Calculated properties

| Compound | Symmetry | Functional | Result |
|---|---|---|---|
| orthorhombic LiMnO9P3 | P212121 | r2SCAN+U | electrons per atom (filled shells, Mn 3d) 5.2; band centre from the valence band top (filled shells, Mn 3d) -1.75 eV; electrons per atom (filled shells, P 3p) 1.0; band centre from the valence band top (filled shells, P 3p) -6.81 eV; electrons per atom (filled shells, O 2p) 4.9; band centre from the valence band top (filled shells, O 2p) -4.33 eV |
| cubic BiCY3 | Pm-3m | r2SCAN | electrons per atom (filled shells, Y 4d) 2.1; electrons per atom (filled shells, C 2p) 3.4; band centre from the Fermi level (filled shells, C 2p) -2.71 eV; electrons per atom (filled shells, Bi 6s) 1.6; band centre from the Fermi level (filled shells, Bi 6s) -11.86 eV; electrons per atom (filled shells, Bi 6p) 3.7 |
| monoclinic BrCsFH | Pm | r2SCAN+rVV10 | electrons per atom (filled shells, F 2p) 5.6; band centre from the valence band top (filled shells, F 2p) -4.93 eV |
| orthorhombic CuS2Y | Pnma | r2SCAN | electrons per atom (filled shells, Y 4d) 1.8; electrons per atom (filled shells, Cu 3d) 9.7; band centre from the valence band top (filled shells, Cu 3d) -1.80 eV; electrons per atom (filled shells, S 3p) 4.9; band centre from the valence band top (filled shells, S 3p) -3.22 eV |
| rhombohedral InLaPt2 | R-3m | r2SCAN | electrons per atom (filled shells, In 5s) 1.2; band centre from the Fermi level (filled shells, In 5s) -6.45 eV; electrons per atom (filled shells, In 5p) 2.0; band centre from the Fermi level (filled shells, In 5p) -3.44 eV |
| CaMn6As4 | P-6m2 | r2SCAN | electrons per atom (filled shells, Mn 3d) 5.6; band centre from the Fermi level (filled shells, Mn 3d) -3.28 eV; electrons per atom (filled shells, As 4s) 1.7; band centre from the Fermi level (filled shells, As 4s) -11.85 eV; electrons per atom (filled shells, As 4p) 4.4; band centre from the Fermi level (filled shells, As 4p) -3.88 eV |
| rhombohedral Ag3CuSb3Se8 | R-3m | r2SCAN | electrons per atom (filled shells, Sb 5p) 2.5; electrons per atom (filled shells, Se 4p) 4.6; band centre from the Fermi level (filled shells, Se 4p) -3.14 eV |
| Ag3In8Ga | Pm-3m | r2SCAN | electrons per atom (filled shells, Ga 4s) 1.1; band centre from the Fermi level (filled shells, Ga 4s) -6.53 eV; electrons per atom (filled shells, Ga 4p) 2.3; band centre from the Fermi level (filled shells, Ga 4p) -3.64 eV |
| monoclinic Ag8Cu2In | C2/m | r2SCAN | electrons per atom (filled shells, Cu 3d) 9.8; band centre from the Fermi level (filled shells, Cu 3d) -2.42 eV; electrons per atom (filled shells, Ag 4d) 9.8; band centre from the Fermi level (filled shells, Ag 4d) -5.00 eV; electrons per atom (filled shells, In 5s) 1.4; band centre from the Fermi level (filled shells, In 5s) -5.93 eV |
| triclinic potassium orthogermanate (K4GeO4) | P-1 | r2SCAN | electrons per atom (filled shells, K 3p) 6.0; band centre from the valence band top (filled shells, K 3p) -12.32 eV; electrons per atom (filled shells, Ge 4s) 0.6; band centre from the valence band top (filled shells, Ge 4s) -5.56 eV; electrons per atom (filled shells, Ge 4p) 1.0; band centre from the valence band top (filled shells, Ge 4p) -2.69 eV |
| K2Ti(OH)6 | R-3 | r2SCAN+rVV10 | electrons per atom (filled shells, K 3p) 6.0; band centre from the valence band top (filled shells, K 3p) -10.98 eV; electrons per atom (filled shells, Ti 3d) 1.9; band centre from the valence band top (filled shells, Ti 3d) -3.03 eV; electrons per atom (filled shells, O 2p) 5.1; band centre from the valence band top (filled shells, O 2p) -2.27 eV |
| tetragonal BiNbZr | I4/mmm | r2SCAN | electrons per atom (filled shells, Zr 4d) 3.2; band centre from the Fermi level (filled shells, Zr 4d) -2.05 eV; electrons per atom (filled shells, Nb 4d) 4.3; band centre from the Fermi level (filled shells, Nb 4d) -1.91 eV; electrons per atom (filled shells, Bi 6s) 1.5; band centre from the Fermi level (filled shells, Bi 6s) -12.00 eV |
| tetragonal Cl2Cu2O5Te2 | P-4 | r2SCAN+U | electrons per atom (filled shells, Cu 3d) 9.2; band centre from the valence band top (filled shells, Cu 3d) -3.36 eV; electrons per atom (filled shells, Te 5s) 1.4; band centre from the valence band top (filled shells, Te 5s) -8.46 eV; electrons per atom (filled shells, Te 5p) 1.9; band centre from the valence band top (filled shells, Te 5p) -4.51 eV |
| rhombohedral AgB2Cl8K | R-3 | r2SCAN | electrons per atom (filled shells, K 3p) 6.0; band centre from the valence band top (filled shells, K 3p) -12.18 eV; electrons per atom (filled shells, Ag 4d) 9.9; band centre from the valence band top (filled shells, Ag 4d) -1.41 eV; electrons per atom (filled shells, B 2p) 2.1; electrons per atom (filled shells, Cl 3p) 5.3 |
| tetragonal Cs2F5OW | I4mm | r2SCAN+U | electrons per atom (filled shells, F 2p) 5.6; band centre from the valence band top (filled shells, F 2p) -4.67 eV |
| monoclinic BaPo6Sr5 | C2/m | r2SCAN+rVV10 | electrons per atom (filled shells, Ba 5p) 6.0; band centre from the valence band top (filled shells, Ba 5p) -12.96 eV; electrons per atom (filled shells, Po 6p) 5.4; band centre from the valence band top (filled shells, Po 6p) -1.32 eV |